Computed values

MACE-MPA-0 (machine-learned potential) run on ordered Sn0.75Ge0.25O2 [Immm, no. 71], point defect V_Sn^{0} (site 1 of 2), 24-atom simulation cell, with respect to the elemental phases finished: ΔEf = 11.3 eV
PET-OMAD-S (machine-learned potential) run on Mo2Ti2CN(100) [I-4m2, no. 119], film 4.2 angstroms in thickness finished: surface energy = 2.1 J/m^2